Simulation summary

## intermetallic CaYAl4 (space group F-43m, #216)
r²SCAN results
mean E_vac for a set of vacancies: 1.48 eV